We ran r2SCAN+rVV10 on Sc2Hg3In3 [Pmmm] and found that its mass density is 10.01 g/cm3, its energy relative to competing phases is 3 meV atom⁻¹, its cohesive energy is 2.71 eV/atom and its electronic DOS g(EF) is 0.51 per eV per atom. As measured, TaSe2 (2H, P63/mmc) has a density of 8.669 g/cm³. When 4Hc-TaSe2 [P63mc] is calculated with r2SCAN+rVV10, the mass density is 8.41 g/cm3.